Computed values

compound, system, theory, remark, transition-state energy (relative to the separated reactants) [eV]
clean TiN(100), "reaction [C5H7N2]* + Ru(tmm)(CO)3 → [C5H7N2]Ru(tmm)(CO)2* + CO (Ru(tmm)(CO)3 = tricarbonyl(trimethylenemethane)ruthenium) at a full inhibitor layer of 1,3-dimethylimidazol-2-ylidene (bound by IMe → C5H7N2* + ½ H2; 3.4 per nm²), 1.78 nm² supercell", optB88-vdW//r²SCAN+rVV10, "not checked against measurements; from a constrained structure, not a true saddle", 3.24